Simulation summary

crystal	symmetry	method	result
rhombohedral TaRbCl6	R-3m	r²SCAN+rVV10	Rb-site Vzz -0.64 ×10²¹ V/m²; EFG asymmetry parameter η at the Rb site 0.00; Rb quadrupolar coupling magnitude 2.06 MHz; highest-frequency Rb NQR line 1.03 MHz; Ta-site Vzz 0.69 ×10²¹ V/m²; EFG asymmetry parameter η at the Ta site 0.00
orthorhombic Ga3La7N2	Cmmm	r²SCAN	interband ε2 averaged over 800–2500 nm 34